* In4AuPdSr2 (space group Amm2): SCAN+rVV10 density of states within about 0.4 eV of the Fermi energy 0.380 states/eV per atom
* Y2Rh4AlGe3 (space group P-4m2), Au substituting for Rh (site 1 of 3), 12.5% Au: LAK density of states within about 0.4 eV of the Fermi energy 0.566 states/eV per atom
* Ru2Zr3Si4 (space group C2/m), neutral vacant silicon site (Va_Si) (9-fold site), 27-atom cell: GGA-PBEsol density of states within about 0.4 eV of the Fermi energy 0.546 states/eV per atom
* Cr4V3 (space group R-3), tantalum substitutional on vanadium (Ta_V), 1 in 12: HSE density of states within about 0.4 eV of the Fermi energy 0.635 states/eV per atom
* Zn3Ni2Y (space group P6/mmm), neutral zinc-on-yttrium antisite (Zn_Y), 36-atom cell: HSE density of states within about 0.4 eV of the Fermi energy 0.451 states/eV per atom
* AlMo2WN4 (space group P3m1), neutral hydrogen interstitial (H_i), 32-atom cell: optPBE-vdW density of states within about 0.4 eV of the Fermi energy 0.505 states/eV per atom
* Ga4InPt3La2 (space group C222), cadmium substitutional on gallium (Cd_Ga) (site 1 of 3), 1 in 12: GGA-PBEsol density of states within about 0.4 eV of the Fermi energy 0.583 states/eV per atom
* TiNbRu2 (space group P4/mmm): GGA-PBEsol density of states within about 0.4 eV of the Fermi energy 0.780 states/eV per atom